DFT results

| compound | space group | case | method | remark | result |
|---|---|---|---|---|---|
| CaLa4HgSe8 | No. 82 | - | PET-OMat-S (machine-learned potential) | - | elastic tensor component C11 49.99 GPa; elastic tensor component C12 73.29 GPa; elastic tensor component C13 27.73 GPa; elastic tensor component C33 89.95 GPa; elastic tensor component C44 18.93 GPa |
| AuPdGa2 | No. 225 | - | MACE-MPA-0 (machine-learned potential) | - | elastic tensor component C11 95.13 GPa; elastic tensor component C12 96.47 GPa; elastic tensor component C44 1.33 GPa |
| CaZrO3 | P4mm | - | DFT (PBE) | doubtful: the cell is unstable against strain in DFT | elastic tensor component C11 222.4 GPa; elastic tensor component C12 57.05 GPa; elastic tensor component C13 83.70 GPa; elastic tensor component C33 94.61 GPa; elastic tensor component C44 -15.38 GPa |
| AgSbCl4 | No. 156 | - | PBE+D3(BJ) | doubtful: the cell is unstable against strain in DFT | elastic tensor component C11 23.15 GPa; elastic tensor component C12 45.06 GPa; elastic tensor component C13 8.10 GPa; elastic tensor component C33 12.92 GPa; elastic tensor component C44 -1.98 GPa |
| Na4Tl2CSe | No. 166 | - | MACE-MPA-0 (machine-learned potential) | - | elastic tensor component C11 31.04 GPa; elastic tensor component C12 28.54 GPa; elastic tensor component C13 10.98 GPa; elastic tensor component C33 19.00 GPa; elastic tensor component C44 10.02 GPa |
| Au3Sn | No. 221 | - | PET-OMat-S (machine-learned potential) | - | elastic tensor component C11 91.17 GPa; elastic tensor component C12 80.41 GPa; elastic tensor component C44 -10.88 GPa |
| CdPbSe2 | No. 115 | - | DFT (PBEsol) | doubtful: the cell is unstable against strain in DFT | elastic tensor component C11 51.49 GPa; elastic tensor component C12 31.49 GPa; elastic tensor component C13 39.86 GPa; elastic tensor component C33 53.65 GPa; elastic tensor component C44 -16.60 GPa |
| Fe4Co3Pd | No. 229 | at the lattice parameters of Fe4Co3Ni | PET-OMat-S (machine-learned potential) | - | elastic tensor component C11 94.74 GPa; elastic tensor component C12 103.0 GPa; elastic tensor component C44 141.3 GPa |
| PdNi3 | No. 225 | - | PET-OMat-S (machine-learned potential) | doubtful: the cell is unstable against strain in DFT | elastic tensor component C11 143.3 GPa; elastic tensor component C12 203.5 GPa; elastic tensor component C44 116.7 GPa |
| Co | No. 229 | - | rev-vdW-DF2 | doubtful: the cell is unstable against strain in DFT | elastic tensor component C11 185.4 GPa; elastic tensor component C12 241.3 GPa; elastic tensor component C44 141.4 GPa |
| Ca2SbPO6 | No. 225 | - | MACE-MPA-0 (machine-learned potential) | - | elastic tensor component C11 223.3 GPa; elastic tensor component C12 99.70 GPa; elastic tensor component C44 -113.4 GPa |
| ZrS2 | No. 225 | - | DFT-LDA | - | elastic tensor component C11 234.2 GPa; elastic tensor component C12 74.59 GPa; elastic tensor component C44 -8.29 GPa |